{"compound": "KMg4Sb3", "space_group": "R-3m", "method": "r²SCAN", "frequency of the lowest Γ-point optical mode (negative values denote imaginary frequencies) [cm⁻¹]": 51.28, "average κ_L at 300 K [W m-1 K-1]": 2.518, "300 K lattice thermal conductivity (LTC) transverse to the c axis [W m-1 K-1]": 3.188, "lattice thermal conductivity κ_L along c at 300 K [W m-1 K-1]": 1.179, "average κ_L at 300 K (isotopically pure) [W m-1 K-1]": 2.537}
{"compound": "Eu2Pd4AsP3", "space_group": "Amm2", "method": "PBEsol", "frequency of the lowest Γ-point optical mode (negative values denote imaginary frequencies) [cm⁻¹]": 73.62}
{"compound": "Al3 As2 In3 Sb4", "space_group": "P3m1, no. 156", "method": "PET-MAD-S 1.6 (machine-learned potential)", "frequency of the lowest Γ-point optical mode (negative values denote imaginary frequencies) [cm⁻¹]": 25.98}
{"compound": "AgBO2", "space_group": "I-42d", "method": "PBEsol", "frequency of the lowest Γ-point optical mode (negative values denote imaginary frequencies) [cm⁻¹]": 105.4}
{"compound": "Pt3Ag2Cu", "space_group": "P-3m1", "method": "EAM (force field)", "frequency of the lowest Γ-point optical mode (negative values denote imaginary frequencies) [cm⁻¹]": 34.27}
{"compound": "Ir-Pd-Cu-Ga compound IrPdCuGa", "space_group": "F4̄3m, no. 216", "system": "at 10 GPa", "method": "optPBE-vdW", "frequency of the lowest Γ-point optical mode (negative values denote imaginary frequencies) [cm⁻¹]": 154.3}
{"compound": "CsInSe", "space_group": "Cmcm", "method": "r²SCAN", "frequency of the lowest Γ-point optical mode (negative values denote imaginary frequencies) [cm⁻¹]": 35.47}
{"compound": "Ru-Pt compound Ru₃Pt", "space_group": "Pm3̄m, no. 221", "system": "on the lattice of Fe3Pt", "method": "r²SCAN", "frequency of the lowest Γ-point optical mode (negative values denote imaginary frequencies) [cm⁻¹]": 156.3}
{"compound": "CaF2-type cobalt disilicide", "system": "+2.25% shear strain between [110] and [001]", "method": "GFN1-xTB (tight binding)", "frequency of the lowest Γ-point optical mode (negative values denote imaginary frequencies) [cm⁻¹]": 303.2}
{"compound": "Se1 Te7 W4", "space_group": "Cm, no. 8", "system": "-0.8% uniaxial strain along [001]", "method": "r2SCAN+rVV10", "frequency of the lowest Γ-point optical mode (negative values denote imaginary frequencies) [cm⁻¹]": 21.26}
{"compound": "Y₂Sc₃In₂N₇ (yttrium scandium indium nitride)", "space_group": "R3m, no. 160", "system": "-4.5% biaxial strain in the (0001) plane", "method": "HSE06", "frequency of the lowest Γ-point optical mode (negative values denote imaginary frequencies) [cm⁻¹]": 68.96}
{"compound": "Ti-Co-In compound Ti₂CoIn", "space_group": "F4̄3m, no. 216", "method": "SevenNet-l3i5 (machine-learned potential)", "frequency of the lowest Γ-point optical mode (negative values denote imaginary frequencies) [cm⁻¹]": 121.8}
{"compound": "BeHg₃S₄ (beryllium mercury sulfide)", "space_group": "I4̄2m, no. 121", "system": "-1% biaxial strain in the (001) plane", "method": "HISS", "frequency of the lowest Γ-point optical mode (negative values denote imaginary frequencies) [cm⁻¹]": 36.27}
{"compound": "FrBrCl", "space_group": "C2/m", "system": "at 2 GPa", "method": "PBEsol", "frequency of the lowest Γ-point optical mode (negative values denote imaginary frequencies) [cm⁻¹]": 19.63, "average electronic part of the relative permittivity": 3.877, "isotropically averaged refractive index n(λ → ∞)": 1.969}
{"compound": "rock-salt InSe", "space_group": "Fm-3m", "system": "+3% uniaxial strain along [001], other dimensions held", "method": "LDA", "frequency of the lowest Γ-point optical mode (negative values denote imaginary frequencies) [cm⁻¹]": 62.36}
{"compound": "tungsten digermanide (WGe₂)", "space_group": "I4/mmm, no. 139", "system": "-0.5% uniaxial strain along [110]", "method": "optB88-vdW", "frequency of the lowest Γ-point optical mode (negative values denote imaginary frequencies) [cm⁻¹]": 153.0}